{"formula": "Na2TlPO4", "sg": "I-42m", "xc": "r2SCAN", "computed min. direct gap [eV]": 4.003}
{"formula": "trigonal CdMg2Se4Zn (11-20)", "sg": "P3m1", "case": "8.3 Å thin film", "xc": "r2SCAN", "E_surf [J m-2]": 0.40}
{"formula": "rhombohedral Li6UO6 (hexalithium uranate)", "sg": "R-3m", "case": "Cl replacing O, 1 out of 24", "xc": "DD-r2SCANH", "computed ε(lowest unoccupied) − ε(highest occupied) [eV]": 4.290, "total spin magnetic moment of the cell [μ_B]": 1, "highest spin magnetic moment among all atomic sites [μ_B]": 1.107}
{"formula": "Zr3Rh2NiGa3", "sg": "P-62m", "xc": "PET-OMat-S (machine-learned potential)", "polycrystalline shear modulus in the Voigt-Reuss-Hill approximation [GPa]": 55.83, "E_VRH [GPa]": 147.9, "elastic stiffness constant C11 [GPa]": 210.7, "elastic stiffness constant C12 [GPa]": 87.42, "elastic stiffness constant C13 [GPa]": 124.3, "elastic stiffness constant C33 [GPa]": 170.4}
{"formula": "Ag2MnAlS4", "sg": "I-4", "case": "neutral Ag vacancy (site 2 of 2), 32-atom cell", "xc": "PBEsol+DMFT", "long-time d-shell moment in the paramagnet (maximum over sites) [μ_B]": 4.120, "max. instantaneous d moment [μ_B]": 4.228}
{"formula": "monoclinic FeMnV6Zr", "sg": "Cm", "xc": "PBEsol", "K0 [GPa]": 197}
{"formula": "tetragonal Cu2ZnZr2", "sg": "P4/mbm", "case": "neutral Zn vacancy, relative to the pure elements, supercell of 30 atoms", "xc": "LDA", "remark": "doubtful: it includes the strain energy of another functional's geometry", "energy of formation [eV]": 3.03}
{"formula": "tetragonal Ga5IrTi", "sg": "P4/mmm", "case": "Sn replacing Ga (11-fold site), 1 out of 20", "xc": "PBEsol", "electronic density of states near the Fermi level (within about 0.4 eV) [states/eV per atom]": 0.434}